1. Y2HfSe5 (Pnma): r2SCAN formation energy -1.90 eV per atom
2. Ca$_{3}$Ni$_{2}$Zn$_{2}$As$_{4}$ (P-3m1): r2SCAN formation energy -0.85 eV per atom
3. Fe$_{5}$Co$_{6}$Rh (Cmmm): r2SCAN formation energy -0.16 eV per atom
4. C4H14N2O11S2U (C2/c): r2SCAN+rVV10 formation energy -1.05 eV per atom
5. Bi2CmO4I (P4/mmm): r2SCAN formation energy -1.99 eV per atom
6. Ti$_{2}$CoNiRh$_{2}$Al$_{2}$ (P-4m2): r2SCAN formation energy -0.83 eV per atom
7. Y$_{5}$Rh$_{2}$In (I4/mcm): r2SCAN formation energy -0.67 eV per atom
8. Ni3PdSe8 (C2/m): r2SCAN+rVV10 formation energy -0.30 eV per atom
9. Nb$_{12}$PtAl$_{3}$ (Pmmm): r2SCAN formation energy -0.30 eV per atom
10. CsN$_{2}$H$_{5}$S$_{2}$O$_{6}$ (P2$_{1}$2$_{1}$2$_{1}$): r2SCAN+rVV10 formation energy -1.13 eV per atom
11. C$_{4}$H$_{12}$CuN$_{2}$O$_{6}$ (C2/c): r2SCAN+rVV10 formation energy -0.68 eV per atom
12. Na$_{2}$MnGaF$_{8}$ (Cmmm): r2SCAN+U formation energy -2.93 eV per atom